Crystal	Space group	Method	Remark	Enthalpy of mixing ΔH_mix from the Fdd2 end members Ag2O3 and Au2O3 [meV/atom]
AgAuO3	Cc	DFT (LDA)	doubtful: it includes the strain energy of another functional's geometry	-14.85
Ag3AuO6	P1	DFT-HSE06	-	-7.819
AgAu3O6	P1	DFT-HSE06	-	-8.256